r²SCAN+rVV10 predicts that a single Ag adatom at a close-packed step on the Mo(110) surface (remark: this method missed its lab check on barriers; the slab's magnetism may be an artefact) has an energy barrier for adatom hops across the upper terrace of 0.175 eV, an activation energy for adatom hopping along the foot of the step of 0.219 eV, a step-descent barrier by hopping, from the upper step edge of 0.451 eV and an excess energy of the hop-down transition state over the terrace-hop transition state of 0.361 eV.
HSE06 predicts that W₂CoB₂ [Immm, no. 71] (structure optimized with r2SCAN, axes chosen so that c > b > a) has a Sharvin conductance per unit area through the (111) plane of 0.731 ×10¹⁵ S/m².
HSE06 predicts that a W interstitial in hafnium(IV) silicate [I4₁/amd, no. 141] (remark: a lower state may be missing; spin-orbit coupling matters here, and is left out; less sure for a partly filled d or f shell; an unsure finite-size correction; the host's gap may be too narrow; this method missed its lab check) has a (+6/+5) level relative to the valence band maximum of 1.49 eV and a (+6/+5) level's depth below the conduction band minimum of 5.72 eV.
PBEsol gives the band of the antisymmetric N-H stretch of hydrogen-bonded NH2 bonded to two Si (one mode per cell) at the reacting site after the step N-MoCl4* + NH3 → N-MoCl3(NH2)* + HCl (earlier: MoCl5 binds at N-H and loses Cl as HCl; one surface proton had also moved) on β-Si₃N₄(0001) with NH₂ and NH coverages of 6.0 and 6.0 nm⁻² (in-plane cell area of 1.5 nm²) (remark: the product may have lower forms) an avg. bond length (stretching bonds) of 1.078 Å.
RPBE-D3//r²SCAN+rVV10 gives CO adsorbed on the clean m-HfO₂(001) surface (molecular adsorbate, areal density 0.95 nm⁻²) (remark: the surface is metastable, as it has a lower form; a bond of the surface opens) an energy of adsorption, negative when adsorption is favorable of -0.71 eV.
ωB97M-V//ωB97X-D3(BJ) predicts that gaseous GeH2(C2H4) (name: (ethylene)dihydridogermanium) has a contribution of carbon 2p atomic orbitals to the molecular orbital holding the excess electron in the rearranged anion of 55 %, a contribution of germanium 4p atomic orbitals to the molecular orbital holding the excess electron in the rearranged anion of 38 % and a ⟨r²⟩^(1/2) of the extra electron's orbital in the rearranged anion of 2.4 Å.
r2SCAN gives a self-supporting film (orientation (001), thickness 1.77 nm) of niobium monoarsenide [I4₁md, no. 109] (12 atomic layers thick, inequivalent surfaces, Nb-terminated top covered by an ordered oxygen overlayer at 8.3 atoms nm⁻²) an adsorption height of O relative to the highest film atom of 1.01 Å and a shortest O(ads)–Nb interatomic distance of 2.01 Å.
PBEsol + defect scattering theory predicts that an Al vacancy defect in Cu₂Al₃ [P3̄m1, no. 164] (Wyckoff position 1a of Al) (remark: not checked against measurements) has an average residual resistivity per at.% over crystal directions, dilute limit of 11.1 μΩ cm per at.%.
r²SCAN+rVV10 gives Al,Y-codoped m-ZrO₂ (P21/c), 6.25% Al and 6.25% Y per cation site, compensating V_O on 3.12% of O sites (relaxed lattice parameters and positions (zero stress), one Zr₂₈Al₂Y₂O₆₂ SQS, no configurational averaging) an average low-frequency dielectric constant at constant strain of 19.0, a smallest eigenvalue of the static ε_r tensor at zero strain change of 16.4, an intermediate principal static dielectric constant at constant strain of 19.8 and an ε_max^S (static, largest principal value) of 20.8.
harmonic transition-state theory on r²SCAN+rVV10//rev-vdW-DF2 gives the reaction Ru(EtCp)(dmpd)* → Ru(cyclo[C(CH2CH3)CCHCHCH])(dmpd)* + H* on Ru(10-15) (dmpd: 2,4-dimethylpentadienyl) (remark: the same calculation in rev-vdW-DF2 missed its lab check on barriers; the barrier may be far too high, as the path may not begin at the reactant's lowest pose) a log10(k_1/s⁻¹), forward step, T = 200 °C of 2.6, a log10(k_1/s⁻¹), forward step, T = 300 °C of 4.3, a log10(k_1/s⁻¹), forward step, T = 400 °C of 5.6, a log10 of the reverse reaction rate per site in s⁻¹ at unit coverages and 300 °C of -11.7 and a common logarithm of the reaction probability per molecule striking the surface from the gas at 300 °C of 0.0.
optB88-vdW//r²SCAN+rVV10 predicts that the reaction Si-H* + SiH3Cl → Si-SiH3* + HCl on H-passivated Si(100)-2×1 with each dimer atom bonded to one H (A = 1.18 nm² per cell) (remark: r2SCAN+rVV10 missed its lab check on barriers) has an activation barrier relative to the adsorbed state of 1.76 eV and an energy of the transition state with respect to the separated reactants of 1.41 eV.
optB88-vdW//r²SCAN+rVV10 predicts that bis(tert-butylimido)bis(dimethylamido)molybdenum adsorbed on a full inhibitor layer of trimethoxy(propyl)silane (bound by Si(nPr)(OMe)3 + H* → SiC5H13O2* + CH4O; 2.8 per nm²), less one molecule per cell, on amorphous SiO₂ with 4.1×10¹⁴ OH/cm² (A = 1.45 nm² per cell) (remark: not checked against measurements; one patch of a glass that a learned potential made; the slab has a lower form) has an adsorption energy of the intact molecule, negative when bound of -1.36 eV.
r2SCAN predicts that Cl substituting for Ti at the coincidence interface of C54 TiSi2(001) with Ti-terminated TiN(111) (one solute atom in 1.38 nm², cells matched 7:19 at the surfaces, in-plane twist 4.2°, TiN strains -3.1% and -3.6%, abc setting ordered shortest to longest) (remark: this method missed its lab check; an idealized interface, with no sites tried inside the TiN; the host has moments that may be an artifact; the interface was relaxed in a higher electronic state; the conductor would break within itself first) has a change in ideal work of separation per segregant atom, Rice-Wang thermodynamic model, segregant on the TiSi₂ fracture surface (negative if embrittling) of -3.08 eV and a change in interfacial work of separation ΔW_sep per area, solute on the TiSi₂ side after fracture of -0.36 J m⁻².
r²SCAN+rVV10 predicts that a single Ru adatom on Ta(110) with 0.25 ML Pt substituted into the top layer (remark: this method missed its lab check on metal adatoms; the added element's arrangement is assumed) has an energy change on adsorbing an isolated atom on the surface (negative if bound) of -6.345 eV.
r²SCAN+rVV10 gives polar orthorhombic (Pca21) ZrO2 with uncompensated vacancies on 1.56% of the O sites ((111) film at +2% biaxial strain, Zr32O63 cell) a density (ρ) of 5.886 g/cm3 and an effective phonon frequency of the polar modes of 287 cm⁻¹.
ωB97M-V//ωB97X-D3(BJ) gives gas-phase fragmentation of the MgFCl⁻ anion to F⁻ and neutral MgCl (remark: not checked against measurements) a dissociation energy D_0 of 3.45 eV.
LAK on r²SCAN geometries gives an O atom (neighbours In at 2.12 Å (which has 5 O), In at 2.24 Å (6 O), In at 2.26 Å (5 O), In at 2.30 Å (6 O); 6.18 Å from the defect) at an O vacancy holding one H (charge 0; as H on metal; the missing O was bonded to 2 In and 2 Zn; nearest metals In at 2.0 Å, Zn at 2.1 Å, In at 2.2 Å, Zn at 2.3 Å and Zn at 3.0 Å) in amorphous In-Zn-O with In:Zn = 1:1 (remark: not checked against measurements; a learned potential made the glass; it may ionize in a larger cell; this form is never the stable one in HSE06) an isotropic component of the ¹⁷O hyperfine tensor of -55.7 MHz, a smallest-magnitude principal value of the ¹⁷O hyperfine tensor of -44.6 MHz, a principal value of A(¹⁷O) with the second-largest magnitude of -44.7 MHz and a largest-magnitude principal component of the oxygen-17 hyperfine interaction of -77.9 MHz.
LAK on r²SCAN geometries gives a Zn atom (neighbours O at 1.94, 1.95 and 2.01 Å; nearest metal Ga at 2.90 Å; 1.91 Å from the defect) at an O vacancy (charge +1; the missing O was bonded to 2 Ga and 2 Zn; nearest metals Ga at 1.6 Å, Zn at 1.9 Å, Zn at 2.4 Å, Ga at 2.4 Å and Zn at 3.5 Å) in amorphous-phase InGaZnO₄ (remark: a learned potential made the glass; this form is never the stable one in HSE06) an integrated s spin density within the atom's PAW sphere of 0.046 electrons, a p-electron spin moment of the atom within its PAW sphere of 0.049 electrons and a n_d↑ − n_d↓ in the atom's PAW sphere of 0.008 electrons.
scalar-relativistic MP2 gives the Se + Se system (two neutral atoms in free space) (most stable electronic state found, E = 0 for the dissociated atoms) (remark: not checked against measurements) a pair interaction energy at an interatomic distance of 0.7 Å of 580.0 eV, a pair interaction energy at an interatomic distance of 0.8 Å of 336.7 eV, a pair interaction energy at an interatomic distance of 0.9 Å of 206.8 eV, a pair interaction energy at an interatomic distance of 1 Å of 132.1 eV, a pair interaction energy at an interatomic distance of 1.1 Å of 85.63 eV and a pair interaction energy at an interatomic distance of 1.2 Å of 55.15 eV.
BEEF-vdW on rescaled rev-vdW-DF2 geometries gives inward oxygen diffusion at Mo₃Si(110) (Si-terminated) (initial state: most stable surface site, final state: most stable subsurface site down to 2.15 Å, moving atom: the most weakly adsorbed of 3 O per cell (4.4 nm⁻²), others remain adsorbed) (remark: not checked against measurements; the saddle leads to a state with a displaced host atom) an overall electronic energy barrier (w/o ZPVE) of 1.78 eV.
r2SCAN gives the Σ7 (321)[-111] symmetric tilt grain boundary in CsCl-type IrAl (remark: not checked against measurements) a grain boundary energy of 1.203 J m⁻² and an excess volume per unit area of 0.38 Å.
rev-vdW-DF2//r²SCAN+rVV10 predicts that the etch step *NiBr + *Br → NiBr2(g) (the Ni is an adatom, and takes Br from the terrace) on NiAl(110) bearing 1.1 Br per nm² on the terrace (surface area of 0.92 nm² per cell) (remark: not checked against measurements; the open-shell product is less sure) has a reaction energy to the separated products of 2.99 eV, a ΔE_des of the gaseous product of 2.99 eV and an energy cost of releasing the gaseous product from its lowest adsorbed form found of 3.13 eV.
scalar-relativistic r²SCAN predicts that the Ru + I system (two neutral atoms in free space) (most stable electronic state found, E = 0 for the dissociated atoms) (remark: not checked against measurements) has a pair interaction energy at an interatomic distance of 1.4 Å of 47.73 eV, a pair interaction energy at an interatomic distance of 1.5 Å of 30.28 eV, a pair interaction energy at an interatomic distance of 1.6 Å of 18.57 eV, a pair interaction energy at an interatomic distance of 1.8 Å of 5.625 eV, a pair interaction energy at an interatomic distance of 2 Å of 0.066 eV and a pair interaction energy at an interatomic distance of 2.2 Å of -2.155 eV.
binary-encounter-Bethe (BEB) theory on Hartree-Fock orbitals with an ωB97M-V threshold gives gaseous RuF(NH2) (name: amidofluororuthenium) (remark: not checked against measurements; its ionization threshold is unsure; Hartree-Fock's electronic state may differ from DFT's) a Maxwellian EII rate coefficient at kT_e = 2 eV of 2e-16 m³/s, a Maxwellian EII rate coefficient at kT_e = 3 eV of 1.5e-15 m³/s, a Maxwellian EII rate coefficient at kT_e = 5 eV of 9.7e-15 m³/s and a Maxwellian EII rate coefficient at kT_e = 10 eV of 5.2e-14 m³/s.
HSE06+rVV10 on r²SCAN+rVV10 geometries gives one Ru atom on free-standing monolayer 1T-PtSe2 with one Se vacancy in the upper face (remark: the same calculation in r2SCAN+rVV10 missed its lab check; the top is a crossing of two electronic states) an energy of the transition state for crossing the sheet, with the free atom as zero of -1.90 eV and a transition-state energy for passing through the sheet, relative to an adatom on the pristine sheet of 0.64 eV.
r2SCAN gives Cu solute in tantalum disilicide [P6₂22, no. 180] (chemical potentials bounded by the elemental phases or spontaneous vacancy formation, competing compounds not considered) (remark: this method missed its lab check; this route is in doubt) a Q (V_Ta mechanism, equilibrium, Ta-rich, from the most stable site) of 11.99 eV and an equilibrium E_a for Ta-vacancy-assisted diffusion from the ground-state site, Si-rich of 8.55 eV.
transition-state theory on optB88-vdW//r²SCAN+rVV10 (no better than guessing on published processes) gives the initial uptake of RuO4 after the inhibitor trimethylamine (100 Pa; a full layer wherever it stays) on bare Ru(0001) versus methylated amorphous SiO₂ (a model of SiOCH), with 2.8 Si-CH₃ and 1.4 OH per nm² (precursor supplied at 10 Pa) (remark: r2SCAN+rVV10 missed its lab check on sticking probabilities; first steps on ideal surfaces, not a film's selectivity; one patch of a glass that a learned potential made; the slab may have a lower form; this approach missed its lab check on selectivity; uptake on Ru(0001) may be too high; uptake on SiOCH may be too low) a log10 of the ratio of the uptake rate on Ru(0001) to that on SiOCH at 150 °C of 12.0, a log10 of the ratio of the uptake rate on Ru(0001) to that on SiOCH at 250 °C of 10.5 and a log10 of the ratio of the uptake rate on Ru(0001) to that on SiOCH at 350 °C of 9.5.
RPBE gives the Σ5 (310)[001] symmetric tilt coincidence-site-lattice boundary in CsCl-type RhAl with Cu occupying the Rh site (area per solute atom of 0.84 nm²) (remark: not checked against measurements) a Rice-Wang change in work of separation per solute atom, solute at its most stable site on either fracture surface (negative if embrittling) of -0.16 eV.
r2SCAN predicts that an excess Be atom in non-crystalline SiO₂ (charge: 0, configurational average over supercells) (remark: a learned potential made the glass; an electronic state is unsure) has a Bader net charge q_B of Be at the top of the migration barrier of 1.01 e, a total spin moment at the transition state (TS) of the hop of 0 μB, a NN distance of Be (migration transition state, TS) of 1.79 Å and an E_strain(TS) of the amorphous host, migration of 5.01 eV.
HSE06 on r²SCAN geometries gives an O atom (bonded to 1 In, 1 Ga and 1 Zn at 1.85 to 2.06 Å) in amorphous oxide with a metal composition of In:Ga:Zn = 10:1:1 (melt-quench model no. 4, without defects) (remark: such values missed their lab check; a learned potential made the glass) a ¹⁷O quadrupolar coupling constant C_Q of 5.69 MHz.
ωB97X-D3(BJ) predicts that the gas-phase abstraction Ru(EtCp)2 + CH3 → Ru(cyclo[C(CHCH3)CHCHCHCH])(EtCp) + CH4 has an entropy of reaction at 298 K and 1 bar of 9.4 J/(mol K) and a ZPE correction to ΔH_rxn of 1.5 kJ mol⁻¹.
r²SCAN+rVV10 predicts that La,Sc-codoped m-HfO₂ (P21/c), 6.25% La and 6.25% Sc per cation site, compensating V_O on 3.12% of O sites (relaxed lattice parameters and positions (zero stress), one Hf₂₈La₂Sc₂O₆₂ SQS, no configurational averaging) has an average low-frequency dielectric constant at constant strain of 18.5, a smallest eigenvalue of the static ε_r tensor at zero strain change of 16.0, an intermediate principal static dielectric constant at constant strain of 18.6 and an ε_max^S (static, largest principal value) of 20.9.